crystal; space group; theory; result; measured
TaRh3Ge3; P1; r2SCAN; signed distance to the hull of all other phases (positive above) 73 meV per atom; -
LiMgZnCoMn2O8; Cmc21; r2SCAN+U; bulk elastic modulus 167 GPa; -
Mn4TiTc3O12; R3c; r2SCAN+U; bulk elastic modulus 202 GPa; -
Sc2MoO5; P21/c; r2SCAN; average volume per atom 11 A^3/atom; -
La6O8(O2); C2/m; r2SCAN; signed distance to the hull of all other phases (positive above) 26 meV per atom; -
Cr2WSe5; P3m1; r2SCAN+rVV10; average volume per atom 20 A^3/atom; -
Sr2ZnO2(SeO4); P212121; r2SCAN; calculated minimum vertical gap between the valence and conduction bands 2.68 eV; -
CoO; C2/m; r2SCAN+U; "shear modulus G 70 GPa; Young's modulus 186 GPa"; "CoO (Fm-3m): shear modulus 70 GPa; CoO (cubic, Fm-3m): Young's modulus 186 GPa (polycrystal, 293 K, isotropic average from single-crystal data)"
MoN2; P63/mmc; r2SCAN; calculated minimum vertical gap between the valence and conduction bands 1.30 eV; -
MnIr2O5; C2/m; r2SCAN+U; average volume per atom 11 A^3/atom; -
WRuIr2Pt; C2/m; r2SCAN; average volume per atom 14 A^3/atom; -
CuO2; Pbca; r2SCAN+U; calculated VBM–CBM gap 1.0 eV; -